crystal; case; method; remark; result
O-modified Al(100) (0.8 O nm⁻² added to the bare surface); recoil ejection of O from the surface, single recoil event of 9.129 eV, outermost O knocked outward at 0° to the surface normal, 3 O-Al bonds to the substrate, 1.27 nm² supercell at 0 K; r²SCAN molecular dynamics; -; O kinetic energy perpendicular to the surface at 61.21 fs 1.06 eV
rearranged form of amorphous Al2O3 with F; recoil ejection of O from the surface, kick along the outward normal to the O atom, which has 2 O-Al bonds to the surface and lies 2.28 Å below the highest atom, 1.11 nm² cell at 0 K, one trajectory after a recoil of 10.96 eV; r²SCAN molecular dynamics; a learned potential made the glass; "O kinetic energy perpendicular to the surface at 4.78 fs 9.54 eV; O kinetic energy perpendicular to the surface at 10.21 fs 6.32 eV; O kinetic energy perpendicular to the surface at 15.92 fs 3.57 eV; O kinetic energy perpendicular to the surface at 25.48 fs 1.78 eV; O kinetic energy perpendicular to the surface at 38.09 fs 0.93 eV; O kinetic energy perpendicular to the surface at 57.62 fs 0.39 eV"